Computed values

When N substituting for C (site 1 of 2) in ZrTi5C6 [C2/m] (1 in 18) is calculated with r2SCAN+D3(BJ), the density of states within about 0.4 eV of the Fermi energy is 0.148 states/eV per atom.
We ran r2SCAN+D3(BJ)-ATM+SOC on CaGaZn3 [I4mm] and found that its density of states within about 0.4 eV of the Fermi energy is 0.377 states/eV per atom.
We ran HSE06 on Se incorporated on the N sublattice (Se_N) (site 1 of 2) in tetragonal N3Nb4 (1/15 substitution) and found that its density of states within about 0.4 eV of the Fermi energy is 0.312 states/eV per atom.
We ran PBEsol on AsPd5Zr [P4/mmm] and found that its density of states within about 0.4 eV of the Fermi energy is 0.367 states/eV per atom.
When neutral H in an interstitial position (H_i) in Ga4IrZn [I4/mcm] (24-atom host supercell) is calculated with TM, the density of states within about 0.4 eV of the Fermi energy is 0.365 states/eV per atom.
We ran HSE06 on a neutral Si vacancy defect (v_Si) (site 2 of 5) in CSi5 [P-3m1] (36-atom host supercell) and found that its density of states within about 0.4 eV of the Fermi energy is 0.109 states/eV per atom.
We ran r2SCAN-L on a neutral Ir vacancy in Y2Ir3Zn [R-3m] (24-atom cell) and found that its density of states within about 0.4 eV of the Fermi energy is 0.658 states/eV per atom.
We ran r²SCAN on neutral antisite Au on the Sn sublattice (Au_Sn) in AuSbSn2 [R-3m] (28-atom host supercell) and found that its density of states within about 0.4 eV of the Fermi energy is 0.451 states/eV per atom.
We ran HSE06 on a neutral Hf vacancy in HfZrCS [P63mc] (32-atom cell) and found that its density of states within about 0.4 eV of the Fermi energy is 0.202 states/eV per atom.
When SeTi3 [Pm-3n] is calculated with SG4, the density of states within about 0.4 eV of the Fermi energy is 1.290 states/eV per atom.
When La2Ir3Hg [R-3m] is calculated with r²SCAN, the density of states within about 0.4 eV of the Fermi energy is 0.679 states/eV per atom.
We ran PBEsol on B substituting for C (site 4 of 4) in Ta7NbC8 [P2/m] (1 in 16) and found that its density of states within about 0.4 eV of the Fermi energy is 0.314 states/eV per atom.
We ran LDA+U on Ru2TaVO8 [Imm2] and found that its density of states within about 0.4 eV of the Fermi energy is 0.412 states/eV per atom.
Experiment gives NV (NaCl type, Fm-3m) a shear modulus of 142 GPa and a Young's modulus of 357 GPa. We ran r²SCAN on WC-type NV and found that its density of states within about 0.4 eV of the Fermi energy is 0.201 states/eV per atom, its isotropic shear modulus μ (Hill approximation) is 279.7 GPa, its isotropic Young's modulus in the Voigt–Reuss–Hill (VRH) scheme is 665.4 GPa, its elastic constant C11 is 671.6 GPa, its elastic constant C12 is 200.6 GPa and its elastic constant C13 is 131.0 GPa.
We ran r²SCAN on N incorporated on the O sublattice (N_O) (next to 2 Ir) in Ba3CaIr2O9 [P-3m1] (N doping level: 3.7%) and found that its density of states within about 0.4 eV of the Fermi energy is 0.234 states/eV per atom, its spin polarization ratio near the Fermi energy is -67.74 %, its net spin magnetisation per cell is 9 Bohr magnetons and its maximum atom-resolved spin moment is 0.967 Bohr magnetons.
When a neutral Zr vacancy defect (v_Zr) (site 1 of 2) in HfN4Zr3 [P-6m2] (32-atom host supercell) is calculated with OFR2, the density of states within about 0.4 eV of the Fermi energy is 0.270 states/eV per atom.
When Al2Ti3 [C2/m] is calculated with N12, the density of states within about 0.4 eV of the Fermi energy is 1.047 states/eV per atom and the maximum atom-resolved spin moment is 0.000 Bohr magnetons.
When CuSr [Pnma] is calculated with BEEF-vdW, the density of states within about 0.4 eV of the Fermi energy is 0.565 states/eV per atom.
We ran vdW-DF-cx on Nb3In [P4/mmm] and found that its density of states within about 0.4 eV of the Fermi energy is 0.679 states/eV per atom.
We ran SG4 on Mg6ZnAl [C2/m] and found that its density of states within about 0.4 eV of the Fermi energy is 0.379 states/eV per atom.
When HfN6Ta5 [P-3m1] is calculated with MS0, the density of states within about 0.4 eV of the Fermi energy is 0.295 states/eV per atom.
We ran vdW-DF2 on Zr6Ru2PtSi6 [Immm] and found that its density of states within about 0.4 eV of the Fermi energy is 0.622 states/eV per atom.
When a neutral Zr vacancy defect (v_Zr) (site 2 of 3) in S8Zr5 [R-3m] (26-atom host supercell) is calculated with GFN1-xTB (tight binding), the density of states within about 0.4 eV of the Fermi energy is 1.611 states/eV per atom.
When SrRuIr2Ga4 [R-3m] is calculated with PBEsol, the density of states within about 0.4 eV of the Fermi energy is 0.401 states/eV per atom.